Simulation summary

BiSbO4 (I4_1/amd, tetragonal) | GGA-PBEsol (remark: doubtful) | mean electron mass: 0.89 electron masses